Calculated properties

| Compound | Symmetry | Case | Theory | Remark | Result |
|---|---|---|---|---|---|
| Hf8C2O | C2/m | B_i defect | r²SCAN | - | binding energy of a single interstitial B atom 0.41 eV; ΔV on adding one B atom 5.8 Å³; B-induced change in net cell magnetic moment (one atom added) 0.00 μ_B |
| hafnium tantalum nitride HfTaN2 | Pbcm | B_i defect | r²SCAN | with one N atom pushed out of its site | binding energy of a single interstitial B atom -3.07 eV; ΔV on adding one B atom 12.3 Å³ |
| Ta-V compound Ta11V4 | P4_2/mnm | B_i defect | r²SCAN | - | binding energy of a single interstitial B atom -0.03 eV; ΔV on adding one B atom 7.8 Å³; B-induced change in net cell magnetic moment (one atom added) 0.00 μ_B |
| Sr2Pt4Si2As | I-4m2 | B_i defect | r²SCAN | - | binding energy of a single interstitial B atom -0.52 eV; ΔV on adding one B atom 19.4 Å³; B-induced change in net cell magnetic moment (one atom added) 0.00 μ_B |
| Co-Al compound Co2Al5 | P6_3/mmc | B_i defect | r²SCAN | - | binding energy of a single interstitial B atom -1.67 eV; ΔV on adding one B atom 13.4 Å³; B-induced change in net cell magnetic moment (one atom added) 0.00 μ_B |
| Mg4CdTe5 | P3m1 | interstitial B | r²SCAN+rVV10 | - | binding energy of a single interstitial B atom -4.35 eV; ΔV on adding one B atom 11.8 Å³; B-induced change in net cell magnetic moment (one atom added) 1 μ_B |
| HgCd4Te5 | R3m | interstitial B | r²SCAN+rVV10 | may include the filling of a band | binding energy of a single interstitial B atom -2.75 eV |
| Sc-Ni-Al compound Sc2NiAl8 | P4/mmm | B_i defect | r²SCAN | - | binding energy of a single interstitial B atom -1.36 eV; ΔV on adding one B atom 12.3 Å³; B-induced change in net cell magnetic moment (one atom added) 0.00 μ_B |